HfF4 (100) surface, reaction Hf(acac)2* + F* + Hacac(g) → Hf(acac)3* + HF(g) at a top Hf atom (originally bonded to 6 F), cell area 1.52 nm² | HSE06-D3(BJ)//r²SCAN+rVV10 (remark: not checked against measurements; a state may be metastable) | reaction energy ΔE for taking up the ligand 0.72 eV
ZrSiO4 in I41/amd, vacancy of Zr, charge -3, spin 1/2, about Cs symmetry, nucleus: Si with 4 O at 1.58 to 1.66 Å, 3.24 Å from the atom with the most spin | PBEsol on HSE06 geometries (remark: this charge is never the stable one; the state is in doubt) | local spin population from Voronoi analysis -0.002 electrons
amorphous InGaZnO4 quenched at 3 K/ps, O atom (bonded to 2 Ga and 1 Zn; 2.67 Å from the defect) at interstitial H (charge +1; as a hydroxyl; nearest metals Zn at 2.3 Å, Ga at 2.4 Å, Zn at 2.4 Å, In at 2.6 Å and Zn at 2.7 Å) | HSE06 on r²SCAN geometries (remark: such values missed their lab check; a learned potential made the glass) | oxygen-17 quadrupolar coupling C_Q 4.87 MHz
bare (0001)-oriented α-Al2O3 substrate, reaction HfCl3* → HfCl2* + Cl* (further dissociation; following HfCl4 → HfCl3* + Cl*; the grafted Hf is bonded to three O of the surface), surface supercell of 1.37 nm² | r²SCAN+rVV10 (remark: the initial surface has a lower form) | zero-point correction to ΔE_rxn 0.00 eV
P at the Σ5 (210)[001] symmetric tilt grain boundary in fcc Rh, most stable interstitial site, one solute atom per 0.81 nm² | r2SCAN (remark: this method missed its lab check) | impurity segregation energy with respect to the substitutional position in bulk Rh (negative = attractive) -1.89 eV
gaseous SiPhCl3⁻, doublet, anion of: trichloro(phenyl)silane | ωB97X-D3(BJ) | widest Cl–Si–Cl angle 158 deg
alpha-quartz SiO2, B on the Si site, defect charge -1, C2 point symmetry | HSE06 at r²SCAN's lattice | average distance between the defect B atom and 4 neighboring O atoms 1.466 Å
polar orthorhombic (Pca21) ZrO2 with Ti on 6.25% of the cation sites, clamped to the polar phase's (001) plane at +3% biaxial strain, in its own lowest orientation, one quasi-random Zr30Ti2O64 cell | PBEsol (remark: not checked against measurements) | shortest edge length of the pseudo-cubic unit cell 4.951 Å | middle pseudocubic lattice parameter 5.181 Å | maximum pseudocubic lattice parameter 5.406 Å
self-trapped holes (a peroxide at charge +2) in amorphous In-Ga-Zn oxide (In:Ga:Zn = 1:1:2), charge +2, as a peroxide ion, with O bonded to Ga at 2.00 Å, In at 2.22 Å, In at 2.53 Å, and O bonded to In at 2.13 Å, In at 2.24 Å | r2SCAN (remark: a learned potential made the glass; the holes would rather be in the valence band) | bond distance R_O–O 1.555 Å | highest harmonic vibrational frequency of the defect atoms (host fixed) 808 cm^-1 | avg. Bader charge per atom of that O -0.71 e
hydroxylated m-ZrO2(-111) with 4.5 bridging OH/nm², bis(ethylcyclopentadienyl)ruthenium adsorbed on a full inhibitor layer of butylphosphonic acid (bound by BuPO3H2 + OH* → PC4H10O3* + H2O; 4.5 per nm²), less one molecule per cell,, supercell area of 1.33 nm² | rev-vdW-DF2//r²SCAN+rVV10 (remark: not checked against measurements; the reference layer relaxed to a lower form) | energy of molecular adsorption, with negative values meaning bound -0.90 eV
Mo3Si in Pm-3n, P on the Si site | PBEsol (remark: not checked against measurements) | ΔE_f relative to the most stable P site (Mo-rich limit set by E_f = 0 for a native defect) 0.00 eV | ΔE_f relative to the most stable P site (Si-rich limit set by E_f = 0 for a native defect) 0.54 eV | E_f − E_f,min for P sites at mid-range chemical potentials 0.00 eV
bare Ru(0001), reaction [C5H6O2]H* + Hf(MeCp)2Me(OMe) → [C5H6O2]Hf(MeCp)2(OMe)* + CH4 (Hf(MeCp)2Me(OMe) = methoxo(methyl)bis(methylcyclopentadienyl)hafnium) at a full inhibitor layer of acetylacetone (enol) (bound by Hacac → C5H7O2* + ½ H2; 2.5 per nm²), 1.57 nm² cell | rev-vdW-DF2//r²SCAN+rVV10 (remark: not checked against measurements) | TS energy relative to separated reactants 0.50 eV | ΔE‡ (from the adsorbed state) 1.37 eV | reaction energy to the adsorbed products, relative to the separated reactants -1.34 eV | reaction energy between isolated reactants and isolated products -1.12 eV
zinc-blende GaP in F-43m, O on P's site, net spin 0 μB at charge +1 and 1 μB at charge 0 | HISS (remark: other motions may carry the capture; this level is far from its measurements; such barriers missed their lab check, and real ones can be far lower) | Marcus barrier for electron capture in charge state +1 0.13 eV
amorphous In-Ga-O with In:Ga = 2:1, Ga atom (bonded to 5 O; 3.36 Å from the defect) at interstitial H (charge +1; as a hydroxyl; nearest metals In at 2.6 Å, In at 2.6 Å, In at 2.9 Å, In at 3.2 Å and Ga at 3.4 Å) | LAK on r²SCAN geometries (remark: such values missed their lab check; a learned potential made the glass) | ⁷¹Ga quadrupole coupling C_Q (eQV_zz/h) 8.7 MHz
gaseous WOI⁻, triplet, anion of: iodooxotungsten | ωB97X-D3(BJ) (remark: a ground state's spin is unsure) | zero-point energy E_ZP 0.076 eV
gas-phase reaction NH3 + cyclo[OSiH2OSiH2] → NH2SiH2OSiH2OH, second reactant: a molecular model of a siloxane ring of two Si; surface modeled: silica | transition-state theory with Eckart tunneling on ωB97M-V//ωB97X-D3(BJ) (remark: not checked against measurements) | log10 of the high-pressure-limit rate constant (cm³ molecule⁻¹ s⁻¹) at 100 °C -18.9 | log10 of the high-pressure-limit rate constant (cm³ molecule⁻¹ s⁻¹) at 200 °C -17.6 | log10 of the high-pressure-limit rate constant (cm³ molecule⁻¹ s⁻¹) at 300 °C -16.8 | log10 of the high-pressure-limit rate constant (cm³ molecule⁻¹ s⁻¹) at 400 °C -16.1